LiZr2Zn3 in P4_332, cubic by r2SCAN, harmonic → min ω_opt(Γ) (r2SCAN, < 0 if imaginary) 110 cm^-1, maximum Γ-point phonon frequency ω_max (r²SCAN, no non-analytic term correction) 449 cm^-1, lowest cell-doubling phonon frequency (r2SCAN, negative if imaginary) 65 cm^-1, wavenumber of the largest imaginary mode at the r²SCAN level (written as negative, 0 if absent) 0 cm^-1, ω_max (r2SCAN) 449 cm^-1, mean vibrational frequency from the r²SCAN functional 183 cm^-1
CsTaTeO6 in P4_122, tetragonal, element: Cs by r2SCAN, harmonic → min ω_opt(Γ) (r2SCAN, < 0 if imaginary) 43 cm^-1, maximum Γ-point phonon frequency ω_max (r²SCAN, no non-analytic term correction) 941 cm^-1, lowest cell-doubling phonon frequency (r2SCAN, negative if imaginary) 42 cm^-1, wavenumber of the largest imaginary mode at the r²SCAN level (written as negative, 0 if absent) 0 cm^-1, ω_max (r2SCAN) 945 cm^-1, mean vibrational frequency from the r²SCAN functional 358 cm^-1